Computed values

ωB97M-V//ωB97X-D3(BJ) run on gaseous MoCpH(CO)3, name: tricarbonyl(cyclopentadienyl)hydridomolybdenum finished: C 2p weight in the excess-electron MO of the rearranged anion = 54 %, Mo 4d weight in the excess-electron MO of the rearranged anion = 19 %, O 2p weight in the excess-electron MO of the rearranged anion = 11 %, H 1s weight in the excess-electron MO of the rearranged anion = 6 %, weight of the added electron's orbital outside the occupied free-atom shells after rearrangement of the anion = 5 %, square root of the mean-square radius of the rearranged anion's excess-electron orbital = 2.3 Å